{"formula": "C4H6F4Li2N2O11S4", "sg": "P-1", "case": "C 1s core level", "xc": "hybrid DFT (HSE06)", "core-level-to-VBM binding energy difference [eV]": 283.41}
{"formula": "BiSc3S6", "sg": "P21/m", "case": "Bi 4f core level, reference: bismuth, in space group 166", "xc": "DFT (r2SCAN)", "core-level-to-VBM binding energy difference [eV]": 157.70, "core-level ΔE_b [eV]": 0.70, "initial-state core-level shift [eV]": 0.19, "final-state screening contribution to the chemical shift [eV]": 0.51}
{"formula": "TiSnO₄", "sg": "I4₁md", "case": "O 1s core level", "xc": "hybrid DFT (HSE06)", "core-level-to-VBM binding energy difference [eV]": 526.77}
{"formula": "SrAg₂P₄O₁₂", "sg": "P4/nbm", "case": "O 1s core level", "xc": "hybrid DFT (HSE06)", "core-level-to-VBM binding energy difference [eV]": 529.44}
{"formula": "La₃NbO₇", "sg": "Cmcm", "case": "Nb 3d core level, reference: niobium, in space group 229", "xc": "DFT (r2SCAN)", "core-level-to-VBM binding energy difference [eV]": 204.78, "core-level ΔE_b [eV]": 2.48, "initial-state core-level shift [eV]": 0.75, "final-state screening contribution to the chemical shift [eV]": 1.73}
{"formula": "SrAgP", "sg": "P63/mmc", "case": "Sr 3d core level, reference: strontium, in space group 225", "xc": "DFT (r2SCAN)", "core-level-to-VBM binding energy difference [eV]": 133.92, "core-level ΔE_b [eV]": -0.28, "initial-state core-level shift [eV]": -0.95, "final-state screening contribution to the chemical shift [eV]": 0.67}
{"formula": "Lu2(CN2)3", "sg": "R-3c", "case": "Lu 4d5/2 core level", "xc": "hybrid DFT (HSE06)", "core-level-to-VBM binding energy difference [eV]": 188.97}
{"formula": "double perovskite BYNO", "case": "O 1s core level, reference: IrO2, in space group 136", "xc": "DFT (r2SCAN)", "core-level-to-VBM binding energy difference [eV]": 527.55, "core-level ΔE_b [eV]": -2.45, "initial-state core-level shift [eV]": -3.80, "final-state screening contribution to the chemical shift [eV]": 1.35}
{"formula": "monoclinic Y₂MoO₆", "case": "O 1s core level, reference: IrO2, in space group 136", "xc": "DFT (r2SCAN)", "core-level-to-VBM binding energy difference [eV]": 528.52, "core-level ΔE_b [eV]": -1.48, "initial-state core-level shift [eV]": -2.84, "final-state screening contribution to the chemical shift [eV]": 1.36}
{"formula": "V2O3", "sg": "C2/c", "case": "O 1s core level", "xc": "hybrid DFT (HSE06)", "core-level-to-VBM binding energy difference [eV]": 528.29}
{"formula": "Y₂VO₅", "sg": "C2/c", "case": "O 1s core level", "xc": "hybrid DFT (HSE06)", "core-level-to-VBM binding energy difference [eV]": 528.46}
{"formula": "monoclinic arsenic triselenide", "sg": "P2₁/c", "case": "Se 3d5/2 core level", "xc": "hybrid DFT (HSE06)", "core-level-to-VBM binding energy difference [eV]": 52.83}
{"formula": "Ag2CdGeS4", "sg": "Pmn21", "case": "Ag 3d core level, reference: silver, in space group 225", "xc": "DFT (r2SCAN)", "core-level-to-VBM binding energy difference [eV]": 367.36, "core-level ΔE_b [eV]": -0.94, "initial-state core-level shift [eV]": -1.88, "final-state screening contribution to the chemical shift [eV]": 0.94}
{"formula": "Ba4Ta2O9", "sg": "P63/m", "case": "Ta 4f core level, reference: tantalum, in space group 229", "xc": "DFT (r2SCAN)", "core-level-to-VBM binding energy difference [eV]": 23.07, "core-level ΔE_b [eV]": 1.47, "initial-state core-level shift [eV]": -0.60, "final-state screening contribution to the chemical shift [eV]": 2.07}
{"formula": "pyrochlore gadolinium stannate", "case": "O 1s core level", "xc": "hybrid DFT (HSE06)", "core-level-to-VBM binding energy difference [eV]": 526.55}
{"formula": "lanthanum zirconate pyrochlore", "case": "O 1s core level", "xc": "hybrid DFT (HSE06)", "core-level-to-VBM binding energy difference [eV]": 526.03}